Q: What does GGA-PBEsol give for Na3AuI4 (R-3m)?
A: The mean electron mass is 0.28 m_e.

Q: What does GGA-PBE give for BaHgPbSe3 (P-6)?
A: The mean electron mass is 0.68 m_e.